First-principles data

PBE predicts that Ge on the Sb site in PbSb2O6-type CaO6Sb2 (1-in-16 replacement) has a M_tot per cell of 1 μ_B and a max. atomic spin moment ms of 0.117 μ_B.
LDA gives a neutral Pb vacancy defect in ordered Sn0.5Si1.5Ge3Pb in P31m (36-atom supercell) (remark: doubtful) a M_tot per cell of 0.000 μ_B.